DFT results

| formula | system | method | remark | result |
|---|---|---|---|---|
| Si DB with Si_2O backbonding near the interface of HfO2/SiO2/Si(001) | 0.6 Å into the Si from interface 1, the upper (001) face of Si against SiO2, total charge 0, reaction: Si-H + HCl → Si-Cl + H2 | r²SCAN + harmonic transition-state theory | one path at one site in one model; only H's modes are counted, with one too many at the saddle; no tunnelling; not checked against measurements | forward H/D kinetic isotope effect at 125 °C 0.8; forward H/D kinetic isotope effect at 400 °C 0.9 |
| O vacancy near the a-Al2O3/ZnO(11-20) interface | 1.7 Å into the amorphous Al2O3 from interface 1, total charge +1, reaction: H in the O vacancy → the vacancy + H on a nearby anion | r²SCAN + harmonic transition-state theory | one path at one site in one model; only H's modes are counted; no tunnelling; not checked against measurements | forward H/D kinetic isotope effect at 125 °C 1.8; forward H/D kinetic isotope effect at 400 °C 1.6; reverse-rate isotope ratio, H over D, at T = 125 °C 4.0; reverse-rate isotope ratio, H over D, at T = 400 °C 2.4 |
| a Ge dangling bond (backed by two Ge and one O) near the interface of Al2O3 on Ge(001) | 0.3 Å into the Ge from interface 2, the lower (001) face of Ge against Al2O3, total charge 0, reaction: Ge• + H2 → Ge-H + H | r²SCAN + harmonic transition-state theory | one path at one site in one model; the released atom ends up bonded, not free; an end point may not be fully relaxed; more than one step, with one saddle converged; the path dips below its start; only H's modes are counted, with one too many at the saddle; no tunnelling; not checked against measurements | forward H/D kinetic isotope effect at 125 °C 2.1; forward H/D kinetic isotope effect at 400 °C 1.6 |
| C dangling bond back-bonded to three Si atoms near the interface of SiO2 on the polar faces of 4H-SiC (model 4) | 0.8 Å into the 4H-SiC from interface 2, the C face, (000-1), of 4H-SiC against SiO2, total charge 0, reaction: C• + H2 → C-H + H | r²SCAN + harmonic transition-state theory | one path at one site in one model; only H's modes are counted; no tunnelling; the same calculation in HSE06 missed its lab check | forward H/D kinetic isotope effect at 125 °C 4.5; forward H/D kinetic isotope effect at 400 °C 2.9; reverse-rate isotope ratio, H over D, at T = 125 °C 2.8; reverse-rate isotope ratio, H over D, at T = 400 °C 2.0 |
| an O vacancy near the interface of amorphous Al2O3 on amorphous InGaZnO4 | 0.6 Å into the amorphous Al2O3 from interface 1, total charge +1, reaction: H in the O vacancy → the vacancy + H on a nearby anion | r²SCAN + harmonic transition-state theory | one path at one site in one model; may include a change elsewhere in the stack; only H's modes are counted; no tunnelling; not checked against measurements | forward H/D kinetic isotope effect at 125 °C 2.0; forward H/D kinetic isotope effect at 400 °C 1.6 |
| an O vacancy near the interface of amorphous Al2O3 on amorphous In3GaZn2O8 | 1.3 Å into the amorphous Al2O3 from interface 1, total charge +1, reaction: H in the O vacancy → the vacancy + H on a nearby anion | r²SCAN + harmonic transition-state theory | one path at one site in one model; an end point may not be fully relaxed; the reactants have a lower arrangement; only H's modes are counted; no tunnelling; not checked against measurements | forward H/D kinetic isotope effect at 125 °C 1.8; forward H/D kinetic isotope effect at 400 °C 1.6 |
| an O vacancy near the interface of amorphous Al2O3 on bixbyite In2O3(001) | 2.5 Å into the bixbyite In2O3 from interface 2, total charge 0, reaction: the O vacancy + H2 → 2 H on its cations | r²SCAN + harmonic transition-state theory | one path at one site in one model; only H's modes are counted; no tunnelling; not checked against measurements | forward H/D kinetic isotope effect at 125 °C 4.1; forward H/D kinetic isotope effect at 400 °C 2.6; reverse-rate isotope ratio, H over D, at T = 125 °C 1.9; reverse-rate isotope ratio, H over D, at T = 400 °C 1.6 |
| SiO2 on Si0.75Ge0.25(001) strained to Si | Si dangling bond (backed by two Si and one Ge, a model of the Pb1 centre) near the interface, 1.0 Å into the Si0.75Ge0.25 from interface 1, total charge 0, reaction: Si• + HCl → Si-Cl + H | r²SCAN + harmonic transition-state theory | one path at one site in one model; a route with other bond changes is lower; only H's modes are counted; no tunnelling; not checked against measurements | forward H/D kinetic isotope effect at 125 °C 4.3; forward H/D kinetic isotope effect at 400 °C 2.4; reverse-rate isotope ratio, H over D, at T = 125 °C 1.3; reverse-rate isotope ratio, H over D, at T = 400 °C 1.4 |
| Si dangling-bond defect backed by Ge, O and Si, one each, near the interface of HfO2/SiO2 on Si0.75Ge0.25(001) strained to Si | 0.6 Å into the Si0.75Ge0.25 from interface 1, the upper (001) face of Si0.75Ge0.25 against SiO2, total charge 0, reaction: Si• + H2S → Si-SH + H | r²SCAN + harmonic transition-state theory | one path at one site in one model; the released atom ends up bonded, not free; more than one step, with one saddle converged; only H's modes are counted, with one too many at the saddle; no tunnelling; not checked against measurements | forward H/D kinetic isotope effect at 125 °C 0.9; forward H/D kinetic isotope effect at 400 °C 0.9; reverse-rate isotope ratio, H over D, at T = 125 °C 0.6; reverse-rate isotope ratio, H over D, at T = 400 °C 0.7 |
| Ge dangling-bond defect of the Ge_2O≡Ge type near the interface of GeO2 on Ge(001) | 0.9 Å into the Ge from interface 1, total charge 0, reaction: Ge• + H2 → Ge-H + H | r²SCAN + harmonic transition-state theory | one path at one site in one model; the released atom ends up bonded, not free; only H's modes are counted; no tunnelling; not checked against measurements | forward H/D kinetic isotope effect at 125 °C 4.8; forward H/D kinetic isotope effect at 400 °C 2.8 |
| oxygen vacancy near the Al2O3/Si(001) interface | 1.4 Å into the amorphous Al2O3 from interface 1, the upper (001) face of Si against Al2O3, total charge +1, reaction: H in the O vacancy → the vacancy + H on a nearby anion | r²SCAN + harmonic transition-state theory | one path at one site in one model; only H's modes are counted; no tunnelling; not checked against measurements | forward H/D kinetic isotope effect at 125 °C 0.7; forward H/D kinetic isotope effect at 400 °C 0.9 |
| intact In–O bond near the amorphous HfO2/amorphous InGaZn4O7 interface | 0.7 Å into the amorphous InGaZn4O7 from interface 2, total charge 0, reaction: among the atoms of In-O + HF, a step that breaks Ga-F, Zn-O, Zn-O, Zn-O, O-Hf, Hf-O, Hf-O and O-H and forms Zn-F, Zn-O, Zn-O, O-Hf, O-Hf, Hf-O, Hf-O and O-H | r²SCAN + harmonic transition-state theory | one path at one site in one model; a more direct path may be much lower; an end point may not be fully relaxed; may include a change elsewhere in the stack; more than one step, with one saddle converged; only H's modes are counted, with one too many at the saddle; no tunnelling; not checked against measurements | forward H/D kinetic isotope effect at 125 °C 1.2; forward H/D kinetic isotope effect at 400 °C 1.0; reverse-rate isotope ratio, H over D, at T = 125 °C 1.2; reverse-rate isotope ratio, H over D, at T = 400 °C 1.1 |
| near-interfacial V_O in Si0.5Ge0.5(001)/SiO2/HfO2 (Si0.5Ge0.5 pseudomorphic to Si) | 0.3 Å into the Si0.5Ge0.5 from interface 1, the upper (001) face of Si0.5Ge0.5 against SiO2, total charge 0, reaction: Si-Si + H2 → Si-H + H-Si | r²SCAN + harmonic transition-state theory | one path at one site in one model; only H's modes are counted; no tunnelling; not checked against measurements | forward H/D kinetic isotope effect at 125 °C 2.7; forward H/D kinetic isotope effect at 400 °C 2.2; reverse-rate isotope ratio, H over D, at T = 125 °C 2.6; reverse-rate isotope ratio, H over D, at T = 400 °C 1.9 |
| Si_db (back-bonded to three O) near the interface of a nitrided SiO2 film on a Si(110) substrate | 6.1 Å into the amorphous SiO2 from interface 1, total charge 0, reaction: Si• + H2 → Si-H + H | r²SCAN + harmonic transition-state theory | one path at one site in one model; only H's modes are counted; no tunnelling; the same calculation in HSE06 missed its lab check | forward H/D kinetic isotope effect at 125 °C 5.1; forward H/D kinetic isotope effect at 400 °C 3.0; reverse-rate isotope ratio, H over D, at T = 125 °C 2.2; reverse-rate isotope ratio, H over D, at T = 400 °C 1.8 |
| a regular Si-O bond near the interface of amorphous La2O3 on amorphous SiO2 | 2.7 Å into the amorphous SiO2 from interface 1, total charge 0, reaction: Si-O + H2 → Si-H + H-O | r²SCAN + harmonic transition-state theory | one path at one site in one model; may include a change elsewhere in the stack; only H's modes are counted; no tunnelling; not checked against measurements | forward H/D kinetic isotope effect at 125 °C 1.7; forward H/D kinetic isotope effect at 400 °C 1.8; reverse-rate isotope ratio, H over D, at T = 125 °C 3.1; reverse-rate isotope ratio, H over D, at T = 400 °C 2.0 |
| As dangling-bond centre with one As, one Ga and one In neighbour near the interface of Al2O3 and As-terminated In0.5Ga0.5As(001) | 1.3 Å into the In0.5Ga0.5As from interface 1, the upper As-terminated (001) face of In0.5Ga0.5As against Al2O3, total charge +1, reaction: As-H + H in a bond of the channel → bare As + H2 | r²SCAN + harmonic transition-state theory | one path at one site in one model; the bonds that change differ from those named; the reactants have a lower arrangement; a lower spin state wasn't relaxed; only H's modes are counted; no tunnelling; not checked against measurements | forward H/D kinetic isotope effect at 125 °C 3.1; forward H/D kinetic isotope effect at 400 °C 2.1 |